Simulation summary

Pb4HgS3Se2 [R3m] by LAK => directionally averaged hole effective mass (harmonic mean) 0.583 m_e
RuAg$_{4}$ [R$\bar{3}$m, no. 166], on the lattice of RuPt4 by HISS => calculated electronic band gap 0.0 eV
HfZr$_{4}$Se$_{10}$ [P$\bar{3}$m1, no. 164], +1% uniaxial strain along [11-20] by HSE06 => calculated direct gap E$_{g}$,dir 1.712 eV
Sr$_{2}$WCO$_{6}$ [P$\bar{1}$, no. 2] by vdW-DF-cx (remark: doubtful: it includes the strain energy of another functional's geometry) => ΔH$_{f}$ -1.8 eV atom⁻¹
Sc$_{3}$HfSb$_{2}$C$_{2}$ [P3m1, no. 156] by PBEsol => lowest optical phonon frequency at Γ (imaginary shown as negative) 59.53 cm^-1
TiNb$_{2}$Ru [F$\bar{4}$3m, no. 216], at 9 GPa by PBEsol+DMFT => long-time d-shell moment in the paramagnet (maximum over sites) 0.136 μ_B, maximum instantaneous local moment of a d shell 1.746 μ_B, quasi-particle mass in units of the bare band mass 1.127
BiSb3Se4Te2 [Cm] by r2SCAN+rVV10 => mean atomic volume 29 Å³/atom
CdGeIn4O8 [R3m] by PBEsol (remark: doubtful) => total (electronic + ionic) dielectric constant 22
Ba$_{2}$CaF$_{6}$ [Immm, no. 71] by PBE0 => calculated direct gap E$_{g}$,dir 9.464 eV
Ba2ZrSnO6 [Fm-3m], at 1.5 GPa by HSE06+BSE => real part of the complex refractive index at 589 nm with excitonic effects 2.153
Ge$_{4}$SnSSe$_{4}$ [R3m, no. 160], +2.25% uniaxial strain along [1-100] by r2SCAN => strain energy 1.896 meV per atom, uniaxial normal stress (compression negative) 1.070 GPa
CsKAg$_{2}$ZrS$_{4}$ [P2, no. 3], +1.2% biaxial strain in the (010) plane by r2SCAN => longest S–neighbour distance in the first coordination sphere 2.617 angstrom, relative change in the (010) interplanar spacing -0.496 %